First-principles data

formula	symmetry	system	method	remark	result
amorphous indium gallium zinc oxide with an atomic ratio of In:Ga:Zn = 5:1:3	-	Zn atom (bonded to 5 O; 3.99 Å from the defect) at an O vacancy holding one H (charge +1; as H on metal; the missing O was bonded to 2 In and 2 Zn; nearest metals Zn at 1.8 Å, In at 2.2 Å, In at 2.2 Å, Zn at 2.9 Å and Zn at 3.5 Å)	HSE06 on r²SCAN geometries	such values missed their lab check; a learned potential made the glass	C_Q(⁶⁷Zn) -16.1 MHz
monoclinic HfO₂	-	(Nb_Hf–Mg_Hf) defect complex, minimum-energy configuration at every charge state	DD-r²SCAN	its two charges lie on unlike sites or axes; not checked against measurements	charge-state transition level (1−/2−) referenced to the VBM 4.69 eV; pressure derivative of the (-1/-2) level position above the valence-band maximum 32 meV/GPa; pressure coefficient of the (-1/-2) transition level relative to the conduction band, as depth below the CBM -24 meV/GPa
amorphous-phase HfOF₂	-	reaction HfH2* + F* + SiH4(g) → HfH3* + SiH3F(g) at a top Hf atom (originally bonded to 6 F), surface area of 1.39 nm² per cell	ωB97M-V//r²SCAN+rVV10	not checked against measurements; one site of one small amorphous model	ΔE_rxn for the ligand-uptake step 0.25 eV
wurtzite AlN	P63mc	Re on Al's site, net spin 2 μB at charge +2 and 1 μB at charge +1	HISS	such values missed their lab check	vertical luminescence energy for conduction-band electron capture, initial defect charge +2 3.11 eV; vertical defect-to-conduction-band transition energy, initial charge +1 4.71 eV; photon energy of vertical emission on hole capture at charge +1, if radiative 1.91 eV; vertical photoionisation energy for hole release from charge state +2 3.51 eV
bare Cu(110)	-	ordered monolayer of the phosphonic acid C18H39O3P (R-PO(OH)2 → RPO3H* + ½ H2, R = octadecyl), 3.19 molecules per nm², 2 per cell	rev-vdW-DF2	this kind of calculation missed its lab check; such tilts were far too large	average tail tilt angle from the surface normal 55 °
anatase (TiO₂)	-	Co_Ti, charge -2, spin 3/2, about C2 symmetry, nucleus: Ti with 6 O at 1.83 to 2.00 Å, 3.76 Å from the atom with the most spin, mean of 2 alike	HSE06	-	Voronoi atomic spin population ρ 0.015 electrons; net s-electron spin within the atom's projector augmented-wave sphere 0.001 electrons; integrated d spin density inside the atomic PAW sphere 0.016 electrons
a-In-Ga-O (cation ratio In:Ga = 2:1)	-	Ga atom (bonded to 4 O; 2.65 Å from the defect) at interstitial H (charge -1; as H on metal; nearest metals In at 1.7 Å, Ga at 2.6 Å, In at 2.8 Å, In at 3.0 Å and In at 3.4 Å)	r2SCAN	such values missed their lab check; a learned potential made the glass; usually not the lowest form at this charge; includes a lasting rearrangement of the glass	C_Q(⁷¹Ga) 13.0 MHz; EFG tensor asymmetry 0.57
orthorhombic (Pca2_1) Hf₀.₅Zr₀.₅O₂(111) ferroelectric capacitor with Ru(0001) electrodes at zero bias	-	6 cation planes thick, ordered alloy, hcp Ru strained to fit the film, abrupt single-domain model, polarization counted from cubic fluorite, polarized from bottom to top, with one added O atom just under cation plane 3 from the bottom (by its place in the cubic fluorite), one per 45 Å², neutral cell	PBEsol with a finer k-mesh on r²SCAN+rVV10 geometries	not checked against measurements; the defect may be spread over several sites; includes a change in the film far from the defect; includes a slide or shear of the stack; includes the electrode's rearranging	uncorrected E_form of the added O (reference O₂, 0 K) -1.78 eV
regular O atom (as a self-trapping site) near the interface of amorphous Al2O3 on amorphous InGa3Zn2O8	-	interface 1, depth 0.1 Å into a-InGa₃Zn₂O₈, CN(Al) = 1, CN(Ga) = 1	r2SCAN	one site in one model; shallow levels aren't counted	stable charge state q for any E_F in the a-InGa₃Zn₂O₈ gap 0.00 e
pristine (010) facet of β-phase Ga₂O₃	-	surface O atom (bonded to H and 2 Ga; donating an H bond to O; 0.1 Å below the adsorbate-free surface's top heavy atom; one of 2 alike) beside reacted H2O2 (split into O2 (on Ga) and 2 × H (on O)), adsorbed at an areal density of 0.73/nm²	PBEsol ΔSCF on r²SCAN+rVV10 geometries	its lab check passed, but had no case like this; the surface is metastable, as it has a lower form; other products may be lower	O 1s core-level binding energy (CLBE, from the surface's pre-adsorption vacuum level, aligned to one measured peak) 537.68 eV; O 1s CLS relative to the substrate component 1.26 eV
reaction Rh(MeCp)(chd)* → Rh(MeCp)* + chd* on Rh(211) precovered with 7.9 O per nm²	-	1.78 nm² cell, chd: 1,3-cyclohexadiene	harmonic transition-state theory on RPBE//rev-vdW-DF2	the layer rearranges into a higher form than its reference, and a lower one may exist; an adsorbate's ring lies on the surface, and has nearly left its metal; the barrier may be too high, as the path starts above the reactants' lowest state; the surface itself rearranges; may be too fast, as any rise to the separated fragments isn't counted; the reactant is unbound in this method, so this means little	decadic logarithm of the forward rate coefficient in s⁻¹ at 200 °C -1.5; decadic logarithm of the forward rate coefficient in s⁻¹ at 300 °C 0.9; decadic logarithm of the forward rate coefficient in s⁻¹ at 400 °C 2.6
amorphous phase of Ta₃N₅	-	reaction Ta-N + H2 → Ta-H + H-N of one molecule with one Ta-N bond, at one 2.2 Å bond picked for a low transition state, with the attacked Ta bonded to 6 N, and the leaving N to 4 Ta at angles of 96°, 98° and 160° to the bond, at the transition state	r²SCAN+rVV10	a learned potential made the glass; the attacked bond doesn't fully break	imaginary frequency (rest of the glass fixed) 950 cm^-1; Ta–N distance for the scissile bond (attacked to departing atom) 2.33 Å; Ta–H distance (attacked atom to the molecule's attacking atom) 2.10 Å; internuclear distance r between the attacking and transferred H atoms of the molecule 0.94 Å; distance between the leaving N and the transferred H 1.42 Å
ZnO	-	Pt_Zn, charge state -1, 1 unpaired electron, off-centre Pt, no phonon scattering by free carriers, 1×10^20 cm^-3 defects, averaged over crystal directions	HSE06 (partly with r²SCAN force constants) + T-matrix and Boltzmann transport	the same calculation in r2SCAN missed its lab check on dopants that give free carriers; the defect's scattering is probably a little low; leaves out scattering by the defect's spin or reorientation	κ_L (300 K, defect IFC perturbation only) 30.2 W/m-K
WC	P-6m2, hexagonal	free-standing wire, 1.86 nm across and running along [2-1-10],, modeled as a periodic W₃₈C₃₈ cell of 76 atoms	PBEsol on rescaled r²SCAN geometries	not checked against measurements	E − E_bulk per atom at 0 K 0.633 eV per atom; excess energy per unit nominal surface area at 0 K 4.56 J m⁻²
bond scission CH₃* → CH₂* + H* on Al/Sc-terminated Al₃Sc(111) bearing 8.6 coadsorbed CH₃ per nm²	-	in-plane cell area 1.16 nm²	harmonic transition-state theory on RPBE//rev-vdW-DF2	-	decadic logarithm of the forward rate coefficient in s⁻¹ at 200 °C 2.4; decadic logarithm of the forward rate coefficient in s⁻¹ at 300 °C 4.3; decadic logarithm of the forward rate coefficient in s⁻¹ at 400 °C 5.6; 300 °C reverse rate constant per site at unit coverages, log10(k/s⁻¹) 1.2
Si-substituted GaAlAs₂ (P-4m2, 12.5% of the Al sublattice, dopant concentration 1.4×10²¹ cm⁻³)	-	ordered alloy, neutral dopants in a periodic supercell, undoped r2SCAN lattice parameters, without SOC	r2SCAN	the same calculation in HSE06 missed its lab check	rigid-band optical mass m*_opt along c of the undoped crystal at matched electron density 0.409 m_e; rigid-band optical mass m*_opt perpendicular to c of the undoped crystal at matched electron density 0.348 m_e
amorphous indium gallium zinc oxide with an atomic ratio of In:Ga:Zn = 1:1:4	-	O atom (bonded to 1 In and 3 Zn; 3.06 Å from the defect) at an O vacancy with one H 4.2 Å away (charge -1; as H on metal; the missing O was bonded to 4 Zn; the metals nearest to the vacant site are Zn at 1.5 Å, Zn at 1.7 Å, In at 2.1 Å, Zn at 2.7 Å and Zn at 3.3 Å)	HSE06 on r²SCAN geometries	such values missed their lab check; a learned potential made the glass; it may ionize in a larger cell; metals trap two of the electrons, and in HSE06 such forms are almost never as stable as charge +1	¹⁷O quadrupole coupling constant (C_Q) 3.03 MHz
MgO	-	C_O	r2SCAN	the spin is unsure	unpaired-electron count n_unp at a net charge of +6 0.0
V_S–2H complex near the a-HfO₂/monolayer WS₂ interface	-	1.5 Å from interface 1 in monolayer WS₂	HSE06+D3(BJ)	one site in one model; the passivant doesn't stay bonded at the defect; its depth differs with its charge; not checked against measurements	ΔE_rxn for passivation against H₂ molecules at a mid-gap E_F of monolayer WS₂ (negative exothermic) -1.96 eV
amorphous phase of Zr₂Al₂O₇	-	reaction Zr-O + NH3 → Zr-NH2 + H-O of one molecule with one Zr-O bond, one representative bond of length 2.17 Å between the attacked Zr (bound to 8 O) and the departing O (bound to 1 Al and 2 Zr, at 97° and 112° to the bond)	transition-state theory on r²SCAN+rVV10	not checked against measurements; a learned potential made the glass; other bonds change too; may be several orders of magnitude too high; the search is unsure in glasses with a metal; the attacked bond doesn't fully break; no tunnelling or back reaction	log10 of the reaction rate per bond in s⁻¹ at 25 °C, in equilibrium with the gas at 1 bar -58.9
intermediate species in Ga–N bond rupture via H₃PO₄ attack on GaCl₂(H₂O)-NHGa(OH)₂(H₂O) (a molecular model of GaN) in aqueous medium	-	3 further explicit waters, etchant at 1 mol/L, a path on which the metal first binds the new group; at this point: with the bond whole and a new group other than water on the metal	B3LYP-D4/C-PCM	-	Ga–N distance to the leaving group 1.953 Å
MgZn3Se4	P-43m	Re on Zn's site, an ordered alloy	G0W0 from r²SCAN + r²SCAN relaxation energies	spin-orbit coupling matters here, and is left out; less sure for a partly filled d or f shell; the host's gap may be too narrow; not converged with the cell's size; not checked against measurements	charge-state transition level (2+/1+) referenced to the VBM 1.10 eV
monoclinic (P21/c) ZrO2 with Ga on 9.38% of the cation sites and V on 9.38% of the cation sites	-	stress-free, one quasi-random Zr26Ga3V3O64 cell	HSE06 on r²SCAN+rVV10 geometries	not checked against measurements; the polar phase is strongly distorted	ΔE relative to the polar Pca2_1 phase -52.9 meV per formula unit
InGaZnO₄	P2/m, monoclinic	Os_Ga, Ga and Zn ordered in rows, charge 0, spin 3/2, about Cs symmetry, nucleus: Os with 5 O at 1.95 to 2.22 Å, part of the defect and with the most spin	HSE06	-	Voronoi atomic spin population ρ 2.204 electrons; net s-electron spin within the atom's projector augmented-wave sphere 0.219 electrons; integrated p spin density inside the atomic PAW sphere 0.025 electrons; integrated d spin density inside the atomic PAW sphere 2.026 electrons; f-projected spin magnetization within the atom's PAW sphere -0.005 electrons